| formula | symmetry | system | theory | remark | result | observed |
|---|---|---|---|---|---|---|
| W4AlC2As | P-6m2 | - | MACE-MPA-0 (machine-learned potential) | doubtful: the cell is unstable against strain in DFT | elastic tensor component C44 100.1 GPa; Hill-averaged Poisson ratio 0.306; vL (polycrystal) 4.857 km s⁻¹; aggregate shear-wave velocity VS 2.566 km s⁻¹; ΘD (elastic) 362.0 K | - |
| Ir2ZnAl | P4/mmm, No. 123 | - | rev-vdW-DF2 | - | formation energy -0.59 eV atom⁻¹ | - |
| Ce3AlN | Pm-3m | - | MACE-MPA-0 (machine-learned potential) | - | formation energy -0.75 eV atom⁻¹ | - |
| LuInNb2O8 | Cm, No. 8 | - | r2SCAN | without LO-TO splitting | ω_max(Γ) 879 1/cm | - |
| Hf3Sn | Pm-3n, No. 223 | in the Nb3Sn lattice | WC | - | DOS within ~0.2 eV of EF 1.080 states/eV per atom | - |
| HfTi2Au9 | P-3m1 | - | PBEsol | - | formation energy -0.16 eV atom⁻¹ | - |
| HfS2 (hafnium(IV) sulfide) | R-3m, No. 166 | uniaxial [0001] strain of -1% | PBE0 | doubtful: the step to a band edge, which was taken from another method's bands, may not hold here | calculated bandgap 2.69 eV | unstrained HfS2 (P-3m1): band gap = 1.96 eV |
| Ta4NbW | C2/m | -0.8% biaxial strain in the (010) plane | optB86b-vdW | - | DOS within ~0.2 eV of EF 1.145 states/eV per atom | - |